First-principles data

Q: What does HSE06 give for Al2(CN2)3 in R-3c, No. 167?
A: The computed min. direct gap is 4.20 eV.